IGZO (space group R3m), vanadium on the In site, ordered approximant, net defect charge +2 e, 1×10²⁶ defects/m³, e-ph scattering omitted
functional: PBEsol (partly with r2SCAN force constants) + T-matrix and Boltzmann transport
remark: the same calculation in r2SCAN missed its lab check on dopants that give free carriers; the defect's scattering is probably a little low; the change in the bonds probably reaches beyond the atoms calculated; the real, disordered material conducts heat much less well
mean phonon-defect scattering rate (1 THz): 1.3 ns⁻¹
mean phonon-defect scattering rate (1.5 THz): 7.2 ns⁻¹